1. Cu_Si at the (112)[1-10] STGB in C11b MoSi<sub>2</sub>, GB solute coverage = 1.22 atoms nm⁻²: RPBE (remark: not checked against measurements) energy of segregation from the same kind of site in bulk MoSi<sub>2</sub> to the most stable site (negative if bound) -0.55 eV